Simulation summary

hexagonal Cr1 Mo1 N2 (P6₃/mmc, No. 194)
functional: MACE-MPA-0 (machine-learned potential)
lowest q = 0 optical phonon frequency ν_opt (minus sign if imaginary): 126.5 cm-1